Simulation summary

Q: What does r2SCAN give for AlBFe6Ga (space group No. 174)?
A: The near-Fermi-level density of states (DOS, window half-width ≈ 0.4 eV) is 0.498 states/eV per atom, the spin polarization around the Fermi energy is -56.35 %, the largest atomic spin magnetic moment is 2.672 Bohr magnetons and the mixing enthalpy with respect to P-62m Fe6Al2B and P-62m Fe6Ga2B is 1.240 meV per atom.

Q: What does LDA give for the point defect V_N[0] in C3N2Zr5 (space group No. 166) (40-atom cell)?
A: The near-Fermi-level density of states (DOS, window half-width ≈ 0.4 eV) is 0.231 states/eV per atom.

Task: estimate the mBEEF result for the point defect V_Sr[0] (8-fold site) in AlAu2Sr2 (space group No. 12) (30-atom cell).
Answer: near-Fermi-level density of states (DOS, window half-width ≈ 0.4 eV) 0.585 states/eV per atom

Q: What does HSE12 give for Ge substituting for Al in ZrNbAlC (space group P-3m1) (1 in 8)?
A: The near-Fermi-level density of states (DOS, window half-width ≈ 0.4 eV) is 0.263 states/eV per atom.

Q: What does HSE06 give for the point defect Ga_Zn in Ni4UZn (space group No. 216) (1 in 4)?
A: The near-Fermi-level density of states (DOS, window half-width ≈ 0.4 eV) is 0.675 states/eV per atom.

Task: estimate the OFR2 result for IrPd2Zn5 (space group No. 139).
Answer: near-Fermi-level density of states (DOS, window half-width ≈ 0.4 eV) 0.298 states/eV per atom

Task: estimate the r2SCAN+SOC result for AuPt2Zn (space group No. 123).
Answer: near-Fermi-level density of states (DOS, window half-width ≈ 0.4 eV) 0.411 states/eV per atom

Task: estimate the LDA result for the point defect Pd_Pt (site 2 of 3) in Cu4MoPt5 (space group No. 123) (20% Pd).
Answer: near-Fermi-level density of states (DOS, window half-width ≈ 0.4 eV) 0.892 states/eV per atom

Task: estimate the HSE06 result for Ga4Y5 (space group No. 12).
Answer: near-Fermi-level density of states (DOS, window half-width ≈ 0.4 eV) 0.556 states/eV per atom

Q: What does HSE03 give for the point defect In_Mg[0] (site 2 of 2) in In6Mg6Sr (space group No. 12) (26-atom cell)?
A: The near-Fermi-level density of states (DOS, window half-width ≈ 0.4 eV) is 0.343 states/eV per atom.

Q: What does r2SCAN give for the point defect Ag_Pt in AsLaPt (space group No. 194) (1 in 8)?
A: The near-Fermi-level density of states (DOS, window half-width ≈ 0.4 eV) is 0.437 states/eV per atom.

Task: estimate the LDA result for CdIr8Mo23 (space group No. 119).
Answer: near-Fermi-level density of states (DOS, window half-width ≈ 0.4 eV) 0.986 states/eV per atom

Q: What does LAK give for Mo2Se8TaW (space group No. 187)?
A: The near-Fermi-level density of states (DOS, window half-width ≈ 0.4 eV) is 0.193 states/eV per atom.

Task: estimate the WC result for the point defect Ge_Sn[0] (site 1 of 2) in C7GeSi6Sn2 (space group No. 8) (32-atom cell).
Answer: near-Fermi-level density of states (DOS, window half-width ≈ 0.4 eV) 0.073 states/eV per atom

Task: estimate the r2SCAN result for the point defect Rh_Hf[0] in CoHfRh2 (space group No. 123) (32-atom cell).
Answer: near-Fermi-level density of states (DOS, window half-width ≈ 0.4 eV) 0.658 states/eV per atom, spin polarization around the Fermi energy -35.12 %, total spin moment per cell 21.83 Bohr magnetons and largest atomic spin magnetic moment 2.159 Bohr magnetons

Task: estimate the mBEEF result for Hf4N5 (space group No. 87).
Answer: near-Fermi-level density of states (DOS, window half-width ≈ 0.4 eV) 0.181 states/eV per atom

Q: What does HSE06 give for Ba substituting for Sr (14-fold site) in Sr3Pd (space group Cmcm) (1 in 18)?
A: The near-Fermi-level density of states (DOS, window half-width ≈ 0.4 eV) is 0.601 states/eV per atom.

Q: What does r2SCAN-L give for the point defect As_Cu[0] in AsCuOPd (space group No. 129) (32-atom cell)?
A: The near-Fermi-level density of states (DOS, window half-width ≈ 0.4 eV) is 0.586 states/eV per atom.

Q: What does r2SCAN give for the point defect In_Au (5-fold site) in AgAu3Ga4Sr2 (space group No. 21) (1 in 9)?
A: The near-Fermi-level density of states (DOS, window half-width ≈ 0.4 eV) is 0.410 states/eV per atom.

Q: What does r2SCAN give for BaPb3 (space group No. 166)?
A: The near-Fermi-level density of states (DOS, window half-width ≈ 0.4 eV) is 0.483 states/eV per atom.

Task: estimate the r2SCAN result for Al6GaHf4Zn5 (space group No. 69) (middle pair) (remark: doubtful: the average over energy may be far from the value at the Fermi level itself, and can even change the other way).
Answer: near-Fermi-level density of states (DOS, window half-width ≈ 0.4 eV) 0.257 states/eV per atom

Task: estimate the r2SCAN+SOC result for the point defect Bi_P in P2PdW (space group No. 194) (1 in 16).
Answer: near-Fermi-level density of states (DOS, window half-width ≈ 0.4 eV) 0.302 states/eV per atom

Task: estimate the HSE06 result for a neutral vanadium-on-aluminum antisite in Al3VZr2 (space group No. 166) (24-atom cell).
Answer: near-Fermi-level density of states (DOS, window half-width ≈ 0.4 eV) 0.631 states/eV per atom

Task: estimate the OFR2 result for Al3FeIr4 (space group No. 123).
Answer: near-Fermi-level density of states (DOS, window half-width ≈ 0.4 eV) 0.489 states/eV per atom, spin polarization around the Fermi energy -52.68 % and largest atomic spin magnetic moment 3.207 Bohr magnetons